Calculated properties

WC run on Mo5Nb3 (P4/mmm), on the lattice of Ta5Nb3 finished: density of states within about 0.2 eV of the Fermi level = 0.571 states/eV per atom
vdW-DF-C09 run on Al2CaPtZn (I4mm, #107) finished: volume = 19 Å³/atom
AM05 run on MoO6TiV2 (R3, #146) finished: magnetic moment = 0.2 μB/atom
PBEsol run on GaAlAsN (Pmc21) finished: transverse speed of sound in a polycrystal = 3.486 km/s, elastic Debye temperature = 459.9 K
r²SCAN+rVV10 run on MgS2Se3Zn4 (R3m, #160) finished: formation energy = -1.0 eV/atom
HSE06 run on Al4N3P (Pm, #6) (remark: without LO-TO splitting) finished: highest zone-center phonon = 734 cm-1
PBEsol run on ordered In0.5Al0.5Sb (P-4m2, #115), -1.6% isotropic strain within the (001) plane finished: energy relative to the unstrained cell = 3.641 meV/atom, mean in-plane stress, positive in tension = -1.162 GPa
revPBE0 run on Ca2OTe (P4/nmm) finished: calculated smallest direct gap = 3.535 eV
HSE06 run on TiPtGe (P63mc) finished: calculated band gap = 0.0 eV
LDA run on alpha-GeTe (R3m, #160), +1% [1-100] uniaxial strain, lateral dimensions fixed finished: lowest optical phonon at the zone centre (negative if imaginary) = 78.94 cm⁻¹
SevenNet-l3i5 (machine-learned potential) run on BaF6Ru (R-3m, #166) finished: formation energy = -2.7 eV/atom
r2SCAN run on CaMnO8S2 (C2/m, #12) (remark: without LO-TO splitting) finished: highest zone-center phonon = 1239 cm-1